Computed values

the tetragonal BaSrTi₂O₆(110) [perovskite (100)]/orthorhombic InGaN₂(100) [wurtzite (11-20)] heterojunction was studied in r²SCAN+rVV10 with HSE06 band edges, where its valence offset (film less substrate) equals -1.47 eV and its conduction offset (film less substrate) equals 0.239 eV.
Ru(0001) on top of B₂O₃(011̄1) (trigonal boria type) was studied in r²SCAN+rVV10, where its spacing equals 2.05 Å.
the interface of GaP with InGaP (In content 37.5%) grown on In₀.₁₂₅Ga₀.₈₇₅P(001) was studied in HSE06+SOC, where its electron barrier from the first layer into the second equals 0.0602 eV, its hole barrier from the first layer into the second equals -0.0811 eV, its calculated first layer's gap equals 2.07 eV and its calculated second layer's gap equals 2.05 eV.
zinc telluride was studied in derived from HSE06 and from an estimate of the branch point (r²SCAN), where its shifted height of the branch point above the valence-band top equals 1.024 eV.
Within r²SCAN+rVV10, rhombohedral GeSb₂Te₄(0001) grown on tetragonal SrS₂(100) is found to have a work of separation of 0.407 J/m², a shortest distance across of 3.31 Å and an interface dipole of 0.104 eV.
Within r²SCAN+rVV10 with HSE06 band edges, tetragonal Sr₄P₂O(001) contacted by body-centered cubic V(100) (remark: this method failed a lab check: a barrier's change between two metals on one substrate) is found to have an electron barrier of -0.123 eV and a hole barrier of 2.03 eV.
Im-3m Li(111) on P63/mmc AlTi4N3(0001) was studied in r²SCAN+rVV10, where its work of separation equals 2.23 J/m², its shortest distance across equals 2.85 Å and its contact potential equals -2.00 eV.
Within r²SCAN+rVV10, orthorhombic ZnSiN₂(010) grown on trigonal SrMg₂N₂(101̄1) is found to have a work of separation of 1.75 J/m², a shortest distance across of 1.78 Å and an interface dipole of 3.24 eV.
Within r²SCAN+rVV10, a vertical HfS₂/PbI₂ heterostructure of monolayers is found to have a binding energy of 10.5 meV/Å², a spacing of 3.54 Å and an interface dipole of 0.0777 eV.
Within r²SCAN+rVV10, cubic Fe(111) grown on CdI2-type PdTe₂(0001) is found to have a work of separation of 2.84 J/m², a shortest distance across of 2.63 Å and a contact potential of -1.02 eV.
Within r²SCAN+rVV10, cubic LaCd(111) grown on trigonal CaMg₂Bi₂(0001) (remark: this method failed a lab check: work of separation) is found to have a work of separation of 1.50 J/m².
Within r²SCAN+rVV10 with HSE06 band edges, monolayer arsenene on Cu(111) (remark: this method failed a lab check: a barrier's change between two contacts, against spectra) is found to have an electron barrier of 0.694 eV and a hole barrier of 1.41 eV.